Computed values

Q: What does hybrid DFT (HSE06) give for ZrAgIn2 (P4/mmm)?
A: The elastic constant C13 is 67.15 GPa, the elastic constant C33 is 151.7 GPa, the elastic constant C44 is 57.84 GPa, the Poisson's ratio (Hill average) is 0.274, the longitudinal speed of sound in a polycrystal is 4.341 km/s and the transverse speed of sound in a polycrystal is 2.422 km/s.

Q: What does DFT (LDA) give for Cd5SSe4 (R3m)?
A: The elastic constant C13 is 46.45 GPa, the elastic constant C33 is 93.44 GPa, the elastic constant C44 is 13.54 GPa, the Poisson's ratio (Hill average) is 0.382, the longitudinal speed of sound in a polycrystal is 3.845 km/s and the transverse speed of sound in a polycrystal is 1.682 km/s.

Q: What does DFT-PBEsol give for MgLaCuAu (R3m)?
A: The elastic constant C13 is 51.16 GPa, the elastic constant C33 is 81.74 GPa, the elastic constant C44 is 29.46 GPa, the Drude plasma energy (mean over directions) is 4.913 eV, the Drude plasma energy (in the basal plane) is 5.521 eV and the Drude plasma energy (along c) is 3.382 eV.

Task: estimate the DFT-PBEsol result for Cr3N2 (R-3m) (remark: doubtful).
Answer: elastic constant C13 138.7 GPa, elastic constant C33 393.3 GPa, elastic constant C44 49.14 GPa, largest spin moment on one atom 1.817 μB, Poisson's ratio (Hill average) 0.325 and longitudinal speed of sound in a polycrystal 6.690 km/s

Task: estimate the DFT-PBEsol result for CdBe4Te5 (I-4m2).
Answer: elastic constant C13 40.68 GPa, elastic constant C33 91.52 GPa, elastic constant C44 37.60 GPa, Poisson's ratio (Hill average) 0.262, longitudinal speed of sound in a polycrystal 4.255 km/s and transverse speed of sound in a polycrystal 2.416 km/s

Task: estimate the DFT-PBEsol result for Tl2CdGeS4 (I-42m).
Answer: elastic constant C13 18.55 GPa, elastic constant C33 94.20 GPa, elastic constant C44 8.29 GPa, Poisson's ratio (Hill average) 0.335, longitudinal speed of sound in a polycrystal 2.823 km/s and transverse speed of sound in a polycrystal 1.407 km/s

Task: estimate the DFT-PBEsol result for Mg2AuNi (P4/mmm).
Answer: elastic constant C13 95.84 GPa, elastic constant C33 108.4 GPa, elastic constant C44 75.17 GPa, Drude plasma energy (mean over directions) 6.975 eV, Drude plasma energy (in the basal plane) 6.920 eV and Drude plasma energy (along c) 7.084 eV

Q: What does DFT-PBEsol give for RbKNaSb (P63mc)?
A: The elastic constant C13 is 7.21 GPa, the elastic constant C33 is 23.71 GPa, the elastic constant C44 is 7.72 GPa, the Poisson's ratio (Hill average) is 0.240, the longitudinal speed of sound in a polycrystal is 3.026 km/s and the transverse speed of sound in a polycrystal is 1.769 km/s.

Q: What does DFT-PBEsol give for Ti2CO (R3m)?
A: The elastic constant C13 is 112.9 GPa, the elastic constant C33 is 534.2 GPa, the elastic constant C44 is 114.9 GPa, the Poisson's ratio (Hill average) is 0.239, the longitudinal speed of sound in a polycrystal is 9.214 km/s and the transverse speed of sound in a polycrystal is 5.395 km/s.

Task: estimate the hybrid DFT (HSE06) result for SbTlF6 (R-3).
Answer: elastic constant C13 3.92 GPa, elastic constant C33 6.98 GPa, elastic constant C44 6.26 GPa, Poisson's ratio (Hill average) 0.215, longitudinal speed of sound in a polycrystal 1.533 km/s and transverse speed of sound in a polycrystal 0.923 km/s

Q: What does hybrid DFT (HSE06) give for HfZr2Au (P4/mmm)?
A: The elastic constant C13 is 93.87 GPa, the elastic constant C33 is 162.2 GPa, the elastic constant C44 is 72.81 GPa, the Poisson's ratio (Hill average) is 0.295, the longitudinal speed of sound in a polycrystal is 4.177 km/s and the transverse speed of sound in a polycrystal is 2.252 km/s.

Task: estimate the DFT-PBEsol result for Ca2LaNi (P4mm).
Answer: elastic constant C13 18.92 GPa, elastic constant C33 39.20 GPa, elastic constant C44 11.12 GPa, Drude plasma energy (mean over directions) 2.870 eV, Drude plasma energy (in the basal plane) 3.054 eV and Drude plasma energy (along c) 2.460 eV

Task: estimate the DFT-PBEsol result for Mn2Hg2SeTe3 (P3m1) (remark: not the ground state).
Answer: elastic constant C13 32.63 GPa, elastic constant C33 66.23 GPa, elastic constant C44 9.84 GPa, largest spin moment on one atom 4.390 μB, Poisson's ratio (Hill average) 0.380 and longitudinal speed of sound in a polycrystal 2.992 km/s

Task: estimate the rVV10 result for Zn2Al2S2Se3 (P-3m1).
Answer: elastic constant C13 16.59 GPa, elastic constant C33 62.71 GPa, elastic constant C44 12.16 GPa and Poisson's ratio (Hill average) 0.287

Q: What does DFT-PBEsol give for Zn4GeSe5 (I4)?
A: The elastic constant C13 is 35.35 GPa, the elastic constant C33 is 80.52 GPa, the elastic constant C44 is 21.77 GPa, the Poisson's ratio (Hill average) is 0.290, the longitudinal speed of sound in a polycrystal is 4.191 km/s and the transverse speed of sound in a polycrystal is 2.279 km/s.

Q: What does DFT-PBEsol give for Hf2CrIn (P4/mmm)?
A: The elastic constant C13 is 111.0 GPa, the elastic constant C33 is 142.9 GPa, the elastic constant C44 is 66.14 GPa, the Poisson's ratio (Hill average) is 0.320, the longitudinal speed of sound in a polycrystal is 4.129 km/s and the transverse speed of sound in a polycrystal is 2.125 km/s.

Task: estimate the DFT-PBEsol result for Ti2CAs (R3m).
Answer: elastic constant C13 131.3 GPa, elastic constant C33 302.3 GPa, elastic constant C44 133.6 GPa, Drude plasma energy (mean over directions) 4.654 eV, Drude plasma energy (in the basal plane) 4.412 eV and Drude plasma energy (along c) 5.106 eV

Q: What does DFT (LDA) give for Rb2SBr4 (I4/mmm)?
A: The elastic constant C13 is 9.75 GPa, the elastic constant C33 is 24.46 GPa, the elastic constant C44 is 10.02 GPa, the Poisson's ratio (Hill average) is 0.253, the longitudinal speed of sound in a polycrystal is 2.708 km/s and the transverse speed of sound in a polycrystal is 1.558 km/s.

Task: estimate the DFT-PBEsol result for LaScS2 (P4/mmm).
Answer: elastic constant C13 25.16 GPa, elastic constant C33 231.3 GPa, elastic constant C44 19.32 GPa, Drude plasma energy (mean over directions) 5.640 eV, Drude plasma energy (in the basal plane) 5.627 eV and Drude plasma energy (along c) 5.665 eV

Q: What does DFT (r2SCAN) give for B4P2AsSb (P-4m2)?
A: The elastic constant C13 is 68.33 GPa, the elastic constant C33 is 296.0 GPa, the elastic constant C44 is 151.5 GPa, the Poisson's ratio (Hill average) is 0.142, the Vickers hardness (empirical estimate) is 20.34 GPa and the longitudinal speed of sound in a polycrystal is 8.375 km/s.

Q: What does rVV10 give for HfSn3S7Se (P3m1)?
A: The elastic constant C13 is 14.64 GPa, the elastic constant C33 is 34.94 GPa, the elastic constant C44 is 9.41 GPa and the Poisson's ratio (Hill average) is 0.257.

Task: estimate the DFT-PBEsol result for ZrPt2Ag (P4/mmm).
Answer: elastic constant C13 128.3 GPa, elastic constant C33 353.5 GPa, elastic constant C44 73.72 GPa, Drude plasma energy (mean over directions) 4.710 eV, Drude plasma energy (in the basal plane) 5.166 eV and Drude plasma energy (along c) 3.632 eV

Task: estimate the DFT-PBEsol result for Cs2AuCl (P4/mmm).
Answer: elastic constant C13 10.08 GPa, elastic constant C33 32.10 GPa, elastic constant C44 9.95 GPa, Poisson's ratio (Hill average) 0.252, longitudinal speed of sound in a polycrystal 2.253 km/s and transverse speed of sound in a polycrystal 1.297 km/s

Q: What does hybrid DFT (HSE06) give for Sc2BiSe (R-3m)?
A: The elastic constant C13 is 55.79 GPa, the elastic constant C33 is 124.7 GPa, the elastic constant C44 is 59.76 GPa, the Poisson's ratio (Hill average) is 0.248, the longitudinal speed of sound in a polycrystal is 4.495 km/s and the transverse speed of sound in a polycrystal is 2.601 km/s.